Calculated properties

| Formula | System | Functional | Remark | E_t − E_v (-1/-2), a-ZrO2 [eV] |
|---|---|---|---|---|
| interstitial O atom in the vicinity of the a-ZrO2/a-Al2O3 interface | d = 4.3 Å into a-ZrO2 (interface 1), coordination 1 O + 2 Zr for charge +2 and 3 Zr for charge -2 | TASK | one site in one model; a metastable level in HSE06; the glass itself may hold the carrier; its depth differs with its charge; the same calculation in HSE06 missed its lab check | 0.45 |